{"compound": "dissociation of adsorbed CH4 into adsorbed CH3 and H on Co(0001)", "method": "rev-vdW-DF2", "carbon-hydrogen distance in the activated complex (bond being broken) [Å]": 1.57, "absolute value of the transition-state imaginary frequency, frozen slab [cm⁻¹]": 927, "q_Bader(ads) at the TS [e]": -0.21, "ZPE correction to the forward barrier [eV]": -0.14}